Calculated properties

At the ωB97X-D3(BJ) level, the gas-phase abstraction Al(CH3)3 + CF3 → Al(CH2)(CH3)2 + CHF3 shows a Hirshfeld charge on the Al in the first product of 0.56 e, a C-H distance (new bond in the second product) of 1.10 Å, a C-H Mayer bond order (new bond in the second product) of 0.99 and a Hirshfeld charge on the C in the second product of 0.21 e.